substrate-free HfO2 film 8 cation layers thick, cut parallel to the (112) plane of the tetragonal P42/nmc crystal, planes indexed in a 3.6 Å × 3.6 Å × 5.2 Å cell, peroxide-type O adatom coverage of 3 per 36 Å² cell on each face / r²SCAN+rVV10 (remark: not checked against measurements) / bulk energy of the parent phase with respect to monoclinic P21/c bulk 127.8 meV per cation
freestanding (001)-oriented ZrO2 thin film 6 cation layers thick, cut from the ferroelectric orthorhombic Pca2_1 phase, polar c axis, 2 O replaced by 2 F apiece on each surface per 27 Å² cell, faces labeled by the as-cut polarization / HSE06 on r²SCAN+rVV10 geometries (remark: not checked against measurements) / bulk energy of the parent phase with respect to monoclinic P21/c bulk 62.7 meV per cation
substrate-free Hf0.5Zr0.5O2 film 5 cation layers thick, cut parallel to the (101) plane of the tetragonal P42/nmc crystal, indices in the a, b, c = 3.6, 3.6, 5.2 Å setting, Hf/Zr alternating plane by plane, after adsorption of 3 NH3 per side per 45 Å² cell / r²SCAN on r²SCAN+rVV10 geometries (remark: not checked against measurements) / bulk energy of the parent phase with respect to monoclinic P21/c bulk 114.1 meV per cation